Simulation summary

## Au3Cu (space group Pm-3m, No. 221), hafnium atom occupying a gold lattice site, 1 in 24
r2SCAN+D3(BJ)-ATM results
substitutional energy: -1.18 eV

## hexagonal lanthanum tribromide, oxygen atom occupying a bromine lattice site, 5.56% O
PBEsol results
calculated largest energy gap near the Fermi level: 3.130 eV
calculated E_LUMO − E_HOMO: 0.000 eV
lab value: undoped LaBr3 (P63/m): band gap 5.3 eV

## beryllium monoxide (BeO) (space group P42/mnm, No. 136)
EV93 results
calculated largest energy gap near the Fermi level: 7.900 eV
calculated E_LUMO − E_HOMO: 7.900 eV
lab value: BeO (P63mc): band gap 10.6 eV

## SrRhF6(11-20) slab (space group R-3m, No. 166), 3.6 Å film
HSE06 results
total magnetic moment per atom: 0.12 μB/atom

## In4Ga3As4Sb3 (space group Cm, No. 8), neutral native arsenic interstitial, 42-atom cell
LDA results
calculated E_LUMO − E_HOMO: 0.000 eV

## Hf3TaNb2C6 (space group C2/m)
r2SCAN results
minimum interatomic distance: 2.242 Å

## Sr6RhGa2 (space group P31m, No. 157)
HSE06 results
electronic density of states near the Fermi level (within about 0.4 eV): 0.541 states/eV per atom

## CaNi2In2(001) slab (space group C2/m, No. 12), 9.7 Å film
PBEsol results
work function φ: 4.04 eV

## NaFe2BiO6 (space group R3, No. 146)
PBEsol results
remark: doubtful: the moment doesn't fit the electron count, so bands are partly filled on this k-mesh
electronic density of states near the Fermi level (within about 0.4 eV): 0.358 states/eV per atom
spin polarization near the Fermi level: -25.14 %
largest atomic spin magnetic moment: 2.602 Bohr magnetons

## Zr5Pb3P (space group P63/mcm), neutral P vacancy, 36-atom cell
r2SCAN+rVV10 results
electronic density of states near the Fermi level (within about 0.4 eV): 0.548 states/eV per atom

## Rh8Ni(110) slab (space group I4/mmm, No. 139), 5.6 Å film
PBEsol results
work function φ: 5.12 eV

## FeRh2Pt(100) slab (space group I-4m2, No. 119), 5.7 Å film
r2SCAN results
work function φ: 4.87 eV

## Mg7Au2In (space group I4/mmm), neutral Mg-on-Au antisite, 50-atom cell
r2SCAN results
electronic density of states near the Fermi level (within about 0.4 eV): 0.364 states/eV per atom

## Fe3Pt2Pd2Ni3 (space group P4mm, No. 99), silver atom occupying a platinum lattice site (next to 8 Ni and 4 Pt), 25% Ag
PBEsol results
electronic density of states near the Fermi level (within about 0.4 eV): 1.042 states/eV per atom
spin polarization near the Fermi level: -50.70 %
total magnetic moment per cell: 23.29 Bohr magnetons
largest atomic spin magnetic moment: 2.989 Bohr magnetons

## CrS2 (space group R3m)
HISS results
calculated minimum direct band gap: 1.133 eV
reciprocal of the direction-averaged inverse hole effective mass: 1.388 m_e

## Cr3PtN (space group Pm-3m)
WC results
remark: not the ground state; doubtful
electronic density of states near the Fermi level (within about 0.4 eV): 1.249 states/eV per atom

## BeNi2Si (space group P4/mmm, No. 123), neutral nickel antisite on the silicon site, 32-atom cell, from the pure elements
PET-OMat-S (machine-learned potential) results
formation energy: 0.00 eV

## YScCS (space group P63mc), (11-20) surface, 8.9 Å film
r2SCAN+SOC results
electron affinity: 3.33 eV

## YCo2AlC(100) slab (space group Cmcm, No. 63), 3.8 Å film
PBEsol results
work function φ: 3.93 eV

## Sr5AgZn4 (space group P4/mmm, No. 123)
SevenNet-l3i5 (machine-learned potential) results
average volume per atom: 30.5 Å3/atom

## AgCu2Al4 (space group R-3m, No. 166)
r2SCAN results
electronic density of states near the Fermi level (within about 0.2 eV): 0.266 states/eV per atom

## Ta4CoIr3Ge4 (space group R3m, No. 160)
r2SCAN results
average volume per atom: 18.1 Å3/atom

## SnPb3Se2Te2 (space group Fmm2)
PET-OMat-S (machine-learned potential) results
highest zone-center phonon frequency of the computed cell: 117.9 cm-1
ΔH_mix relative to Pb2SeTe (Pmm2) and Sn2SeTe (Pmm2): 0.857 meV per atom

## C15 TiCo2 (space group Fd-3m, No. 227)
r2SCAN results
electronic density of states near the Fermi level (within about 0.4 eV): 1.293 states/eV per atom